According to PBE, lanthanum cobaltate (Imma) (biaxially strained by -4.5% in the (010) plane, cell otherwise fixed) has a net magnetization of 0.00 μ_B/atom. Measurements on LaCoO3 (perovskite, pseudocubic) find a saturation moment per atom of 0.7 μB (10 K, per Co, at 25 kOe in plane; epitaxial film, tensile-strained on SrTiO3/Si(100), SQUID magnetometry).